According to rev-vdW-DF2, the transition state for diffusion of H into the ferromagnetic Ni(111) surface (the weakest-bound atom of a 10.5 H atoms/nm² adlayer (5 per cell), others kept on the surface, between its most stable site within 2.15 Å below the surface and that 2.15–4.3 Å deep) has a height of H above the clean surface's top atoms of -1.92 Å, a distance from H to the nearest Ni of 1.54 Å, a distance from H to the nearest other H of the layer of 3.24 Å, a Bader charge of H of -0.19 e and a change in the slab's magnetic moment of -2.6 μB.
At the rev-vdW-DF2 level, the transition state for diffusion of H into the Rh(100) surface (the most weakly bound atom of an adsorbed layer of 15.5 H atoms/nm² (9 per cell), with the others left on the surface, between its most stable site on the surface and that up to 2.15 Å deep) shows a height of H above the clean surface's top atoms of -1.04 Å, a distance from H to the nearest Rh of 1.63 Å, a distance from H to the nearest other H of the layer of 2.86 Å and a Bader charge of H of -0.07 e.